DFT results

[the tool for HSE06 with many-body dispersion] TeBr [C2/m], scheme: MBD-FI, parts: chains: binding energy E_b between chains in HSE06 without van der Waals corrections = -18 meV/Å